When Pb6SeSTe4 in C2/m is calculated with r²SCAN, the highest zone-center phonon frequency of the computed cell is 164.4 cm⁻¹ and the excess enthalpy over a mechanical mixture of P$\bar{3}$m1 Pb$_3$SeTe$_2$ and P$\bar{3}$m1 Pb$_3$STe$_2$ is 0.940 meV atom⁻¹.
When hexagonal NiCN$_2$ in P$\bar{6}$m2 is calculated with GGA-PBEsol, the highest zone-center phonon frequency of the computed cell is 1979 cm⁻¹ and the maximum local spin moment is 1.005 μ_B.